Calculated properties

PBEsol run on phosphorus, substitutional Sb (Sb_P) in a sheet, 5.56% Sb-doped (remark: doubtful) finished: electron affinity = 4.51 eV
PBEsol run on Zr3Mo3Si2 (space group R32), Zn substituting for Si, under -2% of biaxial strain in the (0001) plane ({111} on the underlying cubic axes), 25% Zn finished: lattice constant a = 7.100 angstrom, lattice constant c = 8.998 angstrom, average bond length at the dopant site (12 nearest neighbors) = 2.890 angstrom, relative change in volume per atom = 0.825 %
PBE run on Cd3SSe2 (space group Cmc21) finished: calculated lowest direct band-gap energy E_dir = 0.623 eV
PBE+D3(BJ) run on W4S7Te (space group Cm), ultrathin sheet, 2-layer slab finished: calculated lowest direct band-gap energy E_dir = 1.112 eV